Simulation summary

formula & space group & functional & result \\
\hline
Hf$_{4}$GaSn$_{2}$N$_{2}$ & #187 & r2SCAN & total magnetic moment per atom 0.00 μB per atom \\
SrSc$_{7}$In$_{8}$Te$_{16}$ & #12 & r2SCAN & density 5.58 g/cm³; ΔE vs. competing phases 42 meV/atom; cohesive energy 3.68 eV per atom; electronic density of states at the Fermi level N(E$_{F}$) 0.07 per eV per atom \\